First-principles data

| Crystal | Space group | System | Theory | Remark | Result |
|---|---|---|---|---|---|
| MgCdZnS$_{3}$ | No. 160 | - | mBEEF | - | average electron effective mass 0.24 m0 |
| HfZrSn$_{2}$S$_{8}$ | No. 12 | - | PBEsol | - | hole conductivity effective mass (directional harmonic mean) 0.337 m0; Voigt–Reuss–Hill shear modulus 24.67 GPa; E$_{Hill}$ 61.14 GPa; Hill-averaged Poisson ratio 0.239; longitudinal sound velocity v$_{l}$ (polycrystalline) 3.958 km/s |
| ordered Rb$_{0.5}$Li$_{0.5}$Br | No. 71 | ε = +1.5% along [100], all other strain components zero | PBEsol | - | wavenumber of the lowest-lying optical phonon at the Brillouin zone centre (negative if imaginary) 21.67 cm^-1; mean high-frequency relative permittivity 2.793; isotropically averaged refractive index n(λ → ∞) 1.671 |
| Ca$_{2}$ScTaO$_{6}$ | No. 123 | - | TASK | doubtful | hole conductivity effective mass (directional harmonic mean) 0.720 m0 |
| AgSbTe | No. 12 | - | PET-OMat-S (machine-learned potential) | - | incompressibility 28 GPa |
| Li$_{2}$CdI$_{4}$ | No. 12 | - | PET-OMat-S (machine-learned potential) | - | Voigt–Reuss–Hill shear modulus 5.08 GPa; E$_{Hill}$ 13.33 GPa; Hill-averaged Poisson ratio 0.312; longitudinal sound velocity v$_{l}$ (polycrystalline) 2.100 km/s; aggregate shear-wave velocity V$_{S}$ 1.098 km/s; Debye temperature from elastic wave velocities 111.1 K |
| KLiZrF$_{6}$ | No. 149 | - | PET-MAD-S 1.6 (machine-learned potential) | - | V/N 15.9 Å3/atom |
| MgZnSSe | Pmm2 | - | AFQMC | - | cohesion energy 3.375 eV atom⁻¹ |